Computed values

Crystal & Space group & Case & Theory & Remark & Result \\
\hline
beta-Cr$_2$N & - & -2.4% strain along [0001], no Poisson relaxation & optB86b-vdW & - & electronic DOS in a window of about ±0.2 eV centered on the Fermi energy 1.017 states/eV per atom \\
Nb$_3$VO$_8$F$_4$ & Pmm2, no. 25 & at the lattice parameters of TaNb$_3$O$_8$F$_4$ & HSE06 & - & ⟨d$_{NN}$⟩ 1.875 Å; mean distance d$_{avg}$ of the 6 nearest atoms from the V site 1.966 Å \\
KMnOSe & P4/nmm, no. 129 & - & HSE06 & not the ground state & theoretical E$_{gap}$ 0.00 eV \\
Ir$_7$NiGe$_4$ (iridium nickel germanide) & C2/m, no. 12 & - & r2SCAN & - & electronic DOS in a window of about ±0.4 eV centered on the Fermi energy 0.553 states/eV per atom \\
cubic perovskite TlNiF3 & Pm-3m & +2% biaxial strain in the (110) plane, other dimensions held & r²SCAN+rVV10 & doubtful: the result may have an error that comes from the set-up or the analysis & max. atomic spin moment m$_s$ 1.749 μB \\
In$_2$Ga$_3$Al$_3$As$_8$ (indium gallium aluminum arsenide) & P3m1, no. 156 & - & HSE06 & - & ρ$_{calc}$ 4.819 g cm⁻³; ⟨d$_{NN}$⟩ 2.477 Å; unit-cell edge length a 4.072 Å; c-axis lattice parameter 26.86 Å; mean distance d$_{avg}$ of the 4 nearest atoms from the As site 2.503 Å \\
CH$_3$Cl & P2$_1$/c, no. 14 & - & HSE06+D3(BJ) & - & theoretical min. direct gap 6.878 eV; hole eff. mass (directional harmonic avg.) 2.880 mₑ \\
Fe$_{14}$AlGa intermetallic & Cmmm, no. 65 & - & PBEsol & - & V/N 11.2 Å^3/atom \\